DFT results

With r2SCAN+U, we obtain for MoO<sub>3</sub>V (R-3) a maximum atomic magnetic moment μ<sub>max</sub> of 1.65 μ_B and a J<sub>s</sub> of 0.00 T.
With G0W0 with spin-orbit coupling, we obtain for PbS (Pnma) a calculated VBM–CBM gap of 1.4 eV. When PbS (phase not stated) is measured, the band gap is 0.41 eV (bulk crystal).
With DFT-HSE06, we obtain for CsNaPtTe<sub>3</sub> (P2<sub>1</sub>/m) a calculated VBM–CBM gap of 1.5 eV.
With r2SCAN+rVV10, we obtain for Ba<sub>3</sub>O<sub>2</sub>Te (Immm) an E<sub>compound</sub> − E<sub>competing</sub> phases of 21 meV atom⁻¹.